Computed values

ScAgCuGa in #216 | DFT-PBEsol | density of states N(E) averaged over approximately EF ± 0.2 eV 0.357 states/eV per atom | mean Fermi velocity ⟨vF⟩ 6.083 10⁵ m/s | Voigt–Reuss–Hill shear modulus 25.96 GPa | Hill-averaged Young's modulus 72.30 GPa | elastic tensor component C11 125.4 GPa | elastic tensor component C12 105.3 GPa
Y₅RuAl₄ in #123, with the lattice vectors of Sc₅RuAl₄ | DFT-PBEsol | density of states N(E) averaged over approximately EF ± 0.2 eV 0.276 states/eV per atom
SrZn3Ag2 in P6/mmm | DFT-HSE06 | density of states N(E) averaged over approximately EF ± 0.2 eV 0.400 states/eV per atom
CaMg₆Y in #187 | DFT-PBEsol | density of states N(E) averaged over approximately EF ± 0.2 eV 0.785 states/eV per atom | Voigt–Reuss–Hill shear modulus 14.40 GPa | Hill-averaged Young's modulus 38.18 GPa | elastic tensor component C11 52.76 GPa | elastic tensor component C12 38.28 GPa | elastic tensor component C13 16.77 GPa